{"compound": "aqueous conversion of [NbO(O2)2(H2O)2]⁻ (roughly pentagonal bipyramidal, singlet, ligand bound by 4 O) to [Nb(O2)2(OH)2(H2O)]⁻ (pentagonal bipyramidal, singlet, ligand bound by 4 O)", "system": "balanced by liquid water; ligand, in any protonation state: peroxide", "method": "ωB97M-V/SMD//B3LYP-D4 with no outer waters", "remark": "not checked against measurements", "standard Gibbs free energy change at 25 °C [kJ mol⁻¹]": -7.8}
{"compound": "aqueous conversion of [Ga(H3SiO4)(OH)(H2O)4]⁺ (octahedral, singlet, ligand bound by 1 O, protonated at O ×3) to [Ga(H3SiO4)(OH)(H2O)3]⁺ (trigonal bipyramidal, singlet, ligand bound by 1 O, protonated at O ×3)", "system": "balanced by liquid water; ligand, in any protonation state: silicate", "method": "LC-ωPBE-D3(BJ)/SMD//B3LYP-D4 with no outer waters", "remark": "not checked against measurements", "standard Gibbs free energy change at 25 °C [kJ mol⁻¹]": 0.5}